First-principles data

We ran r²SCAN + SOC on Sr14Sn3P12 (space group R3, no. 146) and found that its SOC-corrected r2SCAN band gap is 1.38 eV.

We ran r²SCAN + SOC on MgTaNbO6 (space group P-31c, no. 163) and found that its SOC-corrected r2SCAN band gap is 3.77 eV.

We ran r²SCAN + SOC on LiAgO2 (space group P42/mmc, no. 131) and found that its SOC-corrected r2SCAN band gap is 0.84 eV.

When ZnIn2TeSe3 (space group P1) is calculated with r²SCAN + SOC, the SOC-corrected r2SCAN band gap is 1.18 eV.

When RbH2Cl (space group Pmmn) is calculated with r²SCAN + SOC, the SOC-corrected r2SCAN band gap is 6.04 eV.

We ran r²SCAN + SOC on La6MgGe2Se14 (space group P3, no. 143) and found that its SOC-corrected r2SCAN band gap is 1.57 eV.

We ran r²SCAN + SOC on Bi(HSeO3)(SeO3) (space group Cc) and found that its SOC-corrected r2SCAN band gap is 3.29 eV.

We ran r²SCAN + SOC on Ba4N2ClF (space group R-3m, no. 166) and found that its SOC-corrected r2SCAN band gap is 1.17 eV.